{"compound": "Zr2Ti2BiSb", "space_group": "I4mm", "method": "r2SCAN meta-GGA", "formation energy [eV per atom]": -0.55}
{"compound": "Pt13In9", "space_group": "C2/m", "method": "r2SCAN meta-GGA", "remark": "metallic, and in good metals electrons carry most of the heat", "bulk over shear modulus": 3.67, "longitudinal sound speed [km/s]": 3.88, "transverse sound speed [km/s]": 1.73, "mean sound speed [km/s]": 1.96, "Debye temperature [K]": 224, "minimum lattice thermal conductivity [W/(m K)]": 0.60}